* MgGeSn$_{4}$O$_{6}$ [#99], 1.5 GPa: rev-vdW-DF2 relative volume change -5.048 %
* Ga$_{2}$S$_{2}$Te [#109], 2 GPa: PBEsol relative volume change -6.257 %
* Rb2SeCl3I3 [R3m], at 4 GPa: PBEsol relative volume change -17.53 %
* NiPtAsI [#156], 2 GPa: PBE relative volume change -2.605 %
* ReSTe [#187], 8 GPa: PBE+D3(BJ) relative volume change -10.67 %
* TiTaN$_{2}$ [#187], 2 GPa: LDA relative volume change -0.577 %
* Sc$_{3}$Si$_{2}$N$_{3}$O$_{4}$ [#119], 5 GPa: r2SCAN relative volume change -1.889 %
* Ru$_{2}$NiGe$_{2}$Si [#156], 6 GPa: PBEsol relative volume change -2.578 %
* Na$_{2}$CoGaO$_{4}$ [#164], 10 GPa: PBE relative volume change -6.590 %
* Pb3SeTe2 [P-3m1], at 1 GPa: PBE relative volume change -2.281 %
* MoReTe4 [P-6m2], at 4 GPa: rev-vdW-DF2 relative volume change -8.947 %
* Ge$_{3}$C [#156], 4 GPa: LDA relative volume change -3.753 %
* SrAl$_{2}$ZrO$_{6}$ [#123], 2 GPa: r2SCAN relative volume change -0.908 %
* MoVN$_{2}$ [#123], 20 GPa: PBEsol relative volume change -4.974 %
* TaNb$_{3}$VN$_{5}$ [#160], 6 GPa: r2SCAN relative volume change -1.817 %
* LiNbSe$_{3}$ [#167], 4 GPa: r2SCAN relative volume change -5.353 %
* Al$_{2}$GaNP$_{2}$ [#156], 3 GPa: PBE relative volume change -3.057 %
* MgZnO$_{2}$ [#156], 2.5 GPa: PBEsol relative volume change -1.798 %
* ZrRuBi [P-62m], at 2 GPa: PBEsol relative volume change -1.234 %
* Pb$_{2}$ZrSnO$_{6}$ [#87], 4 GPa: PBEsol relative volume change -2.302 %
* Hf$_{5}$NbCN$_{5}$ [#156], 8 GPa: PBE relative volume change -2.787 %
* MgCdSn$_{2}$O$_{6}$ [#146], 8 GPa: PBE relative volume change -5.399 %
* yttrium oxyselenide [#139], 6 GPa: PBEsol relative volume change -5.759 %
* RuCoSi$_{4}$ [#123], 8 GPa: PBE relative volume change -4.089 %
* Sr$_{2}$TiPbO$_{6}$ [#123], 5 GPa: PBEsol relative volume change -2.971 %
* MgY$_{2}$GeS$_{6}$ [#187], 4 GPa: PBE relative volume change -5.798 %
* Hf$_{3}$TiS$_{8}$ [#121], 9 GPa: PBEsol relative volume change -7.453 %
* MoReS4 [P-6m2], at 1 GPa: PBE+D3(BJ) relative volume change -1.925 %
* Cr2O3 [R-3c], at 5 GPa: PBE relative volume change -2.257 %
* CdB$_{2}$HfO$_{6}$ [#148], 3 GPa: PBEsol relative volume change -2.082 %
* lithium bismuthate [#167], 5 GPa: r2SCAN relative volume change -3.671 %
* ThCr2Si2-type BaNi$_{2}$As$_{2}$, 4 GPa: PBEsol relative volume change -4.860 %